First-principles data

LiZrIrSn (space group P-43m) | DFT (PBEsol) | E_form -0.53 eV atom⁻¹